Si (space group Fd-3m), Mg on Si's site at the 90° Shockley partial, Burgers vector 1/6⟨112⟩, line along ⟨110⟩, glide plane (111), core structure: glide set, with the double-period reconstruction, one defect per 15.4 Å of line; DFT-r2SCAN (remark: not checked against measurements); core-site defect level (0/-1) above bulk E$_v$ 0.48 eV; charge transition level ε(+1/0) in the bulk, relative to the VBM 0.08 eV; charge transition level ε(0/-1) in the bulk, relative to the VBM 0.28 eV; charge transition level ε(-1/-2) in the bulk, relative to the VBM 0.60 eV
GaAs (space group F-43m), P on Ga's site at the As core of the 90° Shockley partial, Burgers vector 1/6⟨112⟩, line along ⟨110⟩, glide plane (111), core structure: glide set, with the double-period reconstruction, one defect per 16.0 Å of line; DFT-r2SCAN (remark: not checked against measurements; includes the potential of a charged line, which depends on the cell); core-site defect level (0/-1) above bulk E$_v$ 0.35 eV; core-site defect level (-1/-2) above bulk E$_v$ 0.52 eV
GaN (space group P63mc), H on N's site at the threading screw (c-type) dislocation, Burgers vector [0001], line along [0001], lowest core structure found, one defect per 10.4 Å of line; DFT-r2SCAN (remark: not checked against measurements); core-site defect level (+1/0) above bulk E$_v$ 1.15 eV; charge transition level ε(+2/0) in the bulk, relative to the VBM 1.68 eV
SiC (space group P6$_3$mc, No. 186), C-site N at the C-core 30° partial (Shockley type, basal plane), 4H polytype, Burgers vector 1/3⟨1-100⟩, line along ⟨11-20⟩, glide plane (0001), core structure: glide set, with its core atoms paired along the line, one defect per 12.3 Å of line; DFT-r2SCAN (remark: not checked against measurements); core-site defect level (0/-1) above bulk E$_v$ 1.39 eV
AlN (space group P63mc), Mg on Al's site at the threading edge (a-type) dislocation, Burgers vector 1/3⟨11-20⟩, line along [0001], glide plane (1-100), core structure: 4 ring, one defect per 10.0 Å of line; DFT-r2SCAN (remark: not checked against measurements); core-site defect level (0/-1) above bulk E$_v$ 0.91 eV; charge transition level ε(0/-1) in the bulk, relative to the VBM 0.30 eV